Relaxed structures from a DFT study of HfCp(NMe2)3 adsorbed on Ge(100)-(2×1), with one Cl on each dimer atom

They can include metastable forms and reference structures, such as a clean host or a free molecule. Learned potentials proposed many of the starting structures, and made any amorphous part.

A slab (C11Cl8Ge56H39HfN3), relaxed in r2SCAN+rVV10 with the first 32 atoms held:
118
Lattice="11.3135 0 0 0 11.3135 0 0 0 35" pbc="T T F"
H 3.676 0.848 5.005
H 9.331 0.846 5
H 4.809 1.98 5.005
H 10.467 1.982 5
H 0.846 3.675 5
H 6.505 3.676 5.005
H 1.982 4.811 5
H 7.637 4.809 5.005
H 3.675 6.503 5
H 9.333 6.505 5.005
H 4.811 7.639 5
H 10.465 7.637 5.005
H 0.848 9.333 5.005
H 6.503 9.331 5
H 1.98 10.465 5.005
H 7.639 10.467 5
Ge 2.828 0 5.937
Ge 8.485 0 5.937
Ge 0 2.828 5.937
Ge 5.657 2.828 5.937
Ge 2.828 5.657 5.937
Ge 8.485 5.657 5.937
Ge 0 8.485 5.937
Ge 5.657 8.485 5.937
Ge 1.414 1.414 7.351
Ge 7.071 1.414 7.351
Ge 4.243 4.243 7.351
Ge 9.899 4.243 7.351
Ge 1.414 7.071 7.351
Ge 7.071 7.071 7.351
Ge 4.243 9.899 7.351
Ge 9.899 9.899 7.351
Ge 11.293 0.02 8.757
Ge 2.81 2.848 8.756
Ge 8.504 2.81 8.757
Ge 0.019 5.637 8.758
Ge 5.637 5.676 8.758
Ge 2.848 8.466 8.757
Ge 8.466 8.504 8.757
Ge 5.677 11.293 8.757
Ge 4.243 1.414 10.092
Ge 7.071 4.242 10.095
Ge 9.898 7.071 10.094
Ge 1.413 9.899 10.093
Ge 9.898 1.415 10.242
Ge 1.415 4.241 10.241
Ge 4.241 7.071 10.242
Ge 7.072 9.898 10.242
Ge 2.826 0.003 11.466
Ge 5.658 2.824 11.469
Ge 8.482 5.66 11.47
Ge 0.001 8.484 11.469
Ge 8.485 -0.001 11.695
Ge 0.001 2.828 11.694
Ge 2.829 5.654 11.694
Ge 5.657 8.483 11.694
Ge 1.475 1.352 13.012
Ge 7.008 1.471 13.015
Ge 4.308 4.179 13.007
Ge 9.836 4.304 13.005
Ge 7.125 7.005 13.017
Ge 1.352 7.128 13.01
Ge 9.963 9.839 13.009
Ge 4.18 9.962 13.001
Ge 5.131 0.516 14.266
Ge 3.351 2.308 14.26
Ge 7.967 3.348 14.258
Ge 6.175 5.128 14.275
Ge 10.785 6.18 14.259
Ge 9.005 7.966 14.253
Ge 2.309 9.005 14.252
Ge 0.525 10.788 14.266
Cl 8.539 2.807 16.267
Cl 2.822 2.866 16.276
Cl 5.654 5.614 16.311
Cl 11.289 5.67 16.294
Cl 2.855 8.476 16.271
Cl 8.489 8.498 16.281
Cl 0.024 11.298 16.299
Cl 5.641 11.267 16.286
H 5.634 2.637 17.699
H 5.734 8.055 17.858
H 3.311 5.369 18.186
H 7.672 6.487 18.313
H 2.058 6.598 18.405
H 6.694 3.819 18.464
C 5.999 3.004 18.67
H 1.68 4.884 18.666
C 2.454 5.655 18.805
H 3.581 1.928 18.891
H 4.31 7.935 18.907
C 5.4 7.873 18.889
H 6.564 2.176 19.13
C 7.287 6.471 19.342
N 5.843 6.582 19.375
N 4.911 3.449 19.506
H 5.798 8.694 19.507
C 3.995 2.371 19.808
H 7.622 5.532 19.795
H 7.773 7.296 19.888
N 2.827 5.792 20.207
H 4.487 1.556 20.364
H 3.155 2.73 20.41
Hf 4.764 5.247 20.49
H 1.31 7.192 20.624
H 0.864 5.51 20.925
C 1.696 6.229 20.988
H 1.961 6.347 22.037
H 7.322 4.455 22.128
C 6.337 4.819 22.38
H 6.598 7.032 22.362
C 5.957 6.176 22.512
H 5.168 2.937 22.619
C 5.201 4.015 22.648
C 4.583 6.212 22.834
C 4.118 4.874 22.923
H 3.993 7.103 22.981
H 3.107 4.566 23.147

A slab (C11Cl8Ge56H39HfN3), relaxed in r2SCAN+rVV10 with the first 32 atoms held:
118
Lattice="11.3135 0 0 0 11.3135 0 0 0 35" pbc="T T F"
H 3.676 0.848 5.005
H 9.331 0.846 5
H 4.809 1.98 5.005
H 10.467 1.982 5
H 0.846 3.675 5
H 6.505 3.676 5.005
H 1.982 4.811 5
H 7.637 4.809 5.005
H 3.675 6.503 5
H 9.333 6.505 5.005
H 4.811 7.639 5
H 10.465 7.637 5.005
H 0.848 9.333 5.005
H 6.503 9.331 5
H 1.98 10.465 5.005
H 7.639 10.467 5
Ge 2.828 0 5.937
Ge 8.485 0 5.937
Ge 0 2.828 5.937
Ge 5.657 2.828 5.937
Ge 2.828 5.657 5.937
Ge 8.485 5.657 5.937
Ge 0 8.485 5.937
Ge 5.657 8.485 5.937
Ge 1.414 1.414 7.351
Ge 7.071 1.414 7.351
Ge 4.243 4.243 7.351
Ge 9.899 4.243 7.351
Ge 1.414 7.071 7.351
Ge 7.071 7.071 7.351
Ge 4.243 9.899 7.351
Ge 9.899 9.899 7.351
Ge 11.293 0.019 8.758
Ge 2.807 2.849 8.757
Ge 8.504 2.81 8.758
Ge 0.017 5.639 8.756
Ge 5.638 5.676 8.758
Ge 2.848 8.465 8.757
Ge 8.466 8.503 8.76
Ge 5.679 11.291 8.753
Ge 4.245 1.41 10.083
Ge 7.073 4.245 10.097
Ge 9.9 7.069 10.1
Ge 1.412 9.896 10.094
Ge 9.898 1.415 10.242
Ge 1.411 4.247 10.24
Ge 4.244 7.072 10.243
Ge 7.07 9.898 10.243
Ge 5.655 2.821 11.458
Ge 8.486 5.657 11.481
Ge 0.001 8.483 11.476
Ge 2.835 11.311 11.458
Ge 8.484 0 11.694
Ge 11.31 2.833 11.691
Ge 2.826 5.66 11.694
Ge 5.657 8.486 11.7
Ge 1.484 1.358 12.985
Ge 7.005 1.475 13.006
Ge 4.302 4.174 12.992
Ge 9.838 4.302 13.023
Ge 7.136 7.017 13.023
Ge 1.358 7.136 13.022
Ge 9.959 9.839 13.012
Ge 4.177 9.962 13.011
Ge 6.166 5.133 14.247
Ge 0.523 10.812 14.237
Ge 5.13 0.522 14.26
Ge 3.349 2.307 14.256
Ge 7.954 3.345 14.267
Ge 10.795 6.179 14.27
Ge 9.017 7.966 14.28
Ge 2.299 9.02 14.275
Cl 0.003 0.106 16.238
Cl 5.542 5.671 16.241
Cl 2.822 2.833 16.276
Cl 8.45 2.767 16.283
Cl 11.301 5.669 16.304
Cl 2.791 8.534 16.315
Cl 8.572 8.463 16.334
Cl 5.627 11.286 16.285
H 8.68 5.229 17.924
H 11.131 9.091 17.879
H 6.309 7.925 18.042
H 7.143 5.841 18.542
H 7.117 10.405 18.64
H 9.837 11.151 18.559
C 8.091 5.399 18.837
H 11.075 7.679 18.936
C 11.09 8.77 18.928
C 6.338 8.357 19.031
H 7.885 4.408 19.272
C 6.754 9.672 19.345
H 10.673 5.338 19.373
H 0.709 9.105 19.407
N 9.928 9.312 19.609
C 9.939 10.759 19.583
N 8.799 6.246 19.769
H 10.883 11.155 19.986
C 10.011 5.579 20.22
C 5.965 7.716 20.238
H 9.126 11.173 20.182
H 5.614 6.699 20.333
Hf 8.472 8.149 20.436
H 9.775 4.63 20.725
C 6.646 9.841 20.744
H 10.569 6.204 20.92
C 6.154 8.632 21.297
H 6.897 10.731 21.302
H 5.969 8.444 22.344
H 10.601 9.534 22.315
N 9.169 8.01 22.362
H 7.853 6.42 22.757
C 10.147 8.841 23.024
C 8.572 7.061 23.274
H 10.952 8.233 23.468
H 9.334 6.403 23.721
H 9.703 9.426 23.844
H 8.047 7.557 24.106
